Simulation summary

formula & system & method & remark & result \\
\hline
amorphous phase of In-Ga-Zn-O with 1:1:2 cation stoichiometry & O atom (neighbours Zn at 1.82 Å (which has 4 O), Zn at 1.91 Å (4 O), In at 2.14 Å (6 O)), defect-free quenched configuration #8, spectral broadening 1 eV, measured ZnO peak used as the energy calibration standard & LAK with a full core hole on r2SCAN geometries & not checked against measurements; a learned potential made the glass & O K-edge XANES peak height (absolute cross section, peak 1 of 6) 0.86 Mb; σ_abs at O K-edge peak 2 of 6 0.77 Mb; O K-edge XAS peak height (absolute cross section, 3rd of 6 peaks) 0.92 Mb; O K-edge XAS intensity at the top of peak 4 of 6 (as a cross section) 0.52 Mb; O K-edge XAS intensity at the top of peak 5 of 6 (as a cross section) 0.39 Mb; O K-edge XAS intensity at the top of peak 6 of 6 (as a cross section) 0.45 Mb \\
polar orthorhombic O2Zr & interstitial argon & r²SCAN & this charge state isn't settled & shortest Ar–Zr separation, defect charge +4 2.49 angstrom \\